First-principles data

| crystal | symmetry | functional | result |
|---|---|---|---|
| MgW<sub>4</sub>O<sub>12</sub> | P1, no. 1 | r2SCAN+U | minimum W–O interatomic distance 1.78 Å; minimum Mg–O interatomic distance 2.12 Å |
| TbOsGa3 | Pm-3m | DFT (r2SCAN) | minimum Os–Ga interatomic distance 2.65 Å; minimum Tb–Ga interatomic distance 2.95 Å |
| Ni<sub>2</sub>PtGe | I4/mcm, no. 140 | DFT (r2SCAN) | minimum Ni–Ge interatomic distance 2.41 Å; minimum Pt–Ge interatomic distance 2.60 Å |
| Zr<sub>2</sub>PdCu | P4/mmm, no. 123 | DFT (r2SCAN) | minimum Zr–Cu interatomic distance 2.86 Å; minimum Zr–Pd interatomic distance 2.86 Å |
| Cs<sub>2</sub>Sr<sub>3</sub>Cl<sub>8</sub> | C2/m, no. 12 | r2SCAN+rVV10 | minimum Sr–Cl interatomic distance 2.85 Å; minimum Cs–Cl interatomic distance 3.39 Å |
| CaLa<sub>2</sub>Ir<sub>9</sub> | R-3m, no. 166 | DFT (r2SCAN) | distance between nearest iridium atoms 2.58 Å; minimum Ca–Ir interatomic distance 3.09 Å; minimum La–Ir interatomic distance 3.10 Å |
| W<sub>2</sub>Rh<sub>4</sub>Pt<sub>3</sub> | C2/m, no. 12 | DFT (r2SCAN) | minimum W–Rh interatomic distance 2.63 Å; minimum Rh–Pt interatomic distance 2.66 Å; minimum W–Pt interatomic distance 2.72 Å |
| Fr<sub>2</sub>NbAtBr<sub>5</sub> | I4mm, no. 107 | r2SCAN+rVV10 | minimum Nb–Br interatomic distance 2.58 Å; minimum Nb–At interatomic distance 2.91 Å; minimum Fr–Br interatomic distance 3.89 Å |
| Y<sub>3</sub>Zr<sub>4</sub> | P6<sub>3</sub>/m, no. 176 | DFT (r2SCAN) | distance between nearest zirconium atoms 3.20 Å; minimum Y–Zr interatomic distance 3.28 Å |
| Ba12Cl5F19 | P-62m | DFT (r2SCAN) | minimum Ba–F interatomic distance 2.51 Å; minimum Ba–Cl interatomic distance 3.32 Å |
| NbV<sub>2</sub>Al | Fm-3m, no. 225 | DFT (r2SCAN) | minimum Nb–V interatomic distance 2.72 Å; minimum V–Al interatomic distance 2.72 Å |
| BaAg<sub>6</sub>Se<sub>4</sub> | P-6m2, no. 187 | DFT (r2SCAN) | minimum Ag–Se interatomic distance 2.73 Å; minimum Ba–Se interatomic distance 3.29 Å |